First-principles data

Crystal  Symmetry  Method  Remark  Energy of formation [eV/atom]
La$_{2}$C  P4/mmm  hybrid DFT (HSE06)  doubtful: it includes the strain energy of another functional's geometry  0.07
PdMg$_{5}$  P$\bar{6}$2m  BEEF-vdW  -  -0.23
ScGaAl  P$\bar{6}$m2  DFT (r2SCAN)  -  -0.59
LaPtSn2Si  I4mm  PET-OMat-S (machine-learned potential)  -  -0.69
Zr3PdZn2  P4mm  DFT-LDA  -  -0.38
RbNaLi2S2  P4mm  DFT (PBEsol)  -  -1.20
AuNbF$_{6}$  Fm$\bar{3}$m  DFT (r2SCAN)  -  -2.58
Cd$_{3}$SnTe$_{4}$  I$\bar{4}$2m  DFT-LDA  -  -0.21